BEEF-vdW on rev-vdW-DF2 geometries predicts that an ordered monolayer of the thiol C8H18S (R-SH → RS* + ½ H2, R = octyl) on bare (001) facet of the β polymorph of Mo2N (3.69 molecules/nm², 2 per cell) (remark: not checked against measurements; r2SCAN+rVV10's magnetism here may be an artefact; the uncoated surface has a lower, rebuilt form) has an energy change per molecule on reaction of the gas with the uncoated surface (negative if energy is released) of -2.31 eV.